Simulation summary

Q: What does B3LYP-D4/C-PCM give for HF-mediated Si–N bond cleavage in the SiF3-N(SiH3)2 cluster model of SiN_x in water (6 further explicit waters, etchant at 1 mol/L, associative path) (remark: this method missed its lab check; ωB97M-V's Si-N barriers are far below those from measured etch rates)?
A: The Gibbs free energy increase at 25 °C between the two points that define the ωB97M-V barrier is 36.6 kJ/mol.

Q: What does B3LYP-D4/C-PCM give for the aqueous oxidation of the Si-Si bond of SiH2(OH)-SiH3 (a cluster model of silicon) by H2O2 with HCl (3 further explicit waters, etchant at 1 mol/L, its parts already together, multistep oxidation) (remark: this method missed its lab check)?
A: The Gibbs free energy increase at 25 °C between the two points that define the ωB97M-V barrier is 81.8 kJ/mol.